Calculated properties

VNiGa (I4mm) by DFT (r2SCAN) -> lattice parameter along the a axis 2.676 Å, cell parameter along the c axis 10.38 Å, calculated density 8.010 g/cm³, mean NN distance 2.507 Å, shortest nearest-neighbor distance 2.491 Å
ordered La4AlSbSe0.5S1.5 (#12) by vdW-DF2 -> N(E) within ~0.4 eV of E_F 0.640 states/eV per atom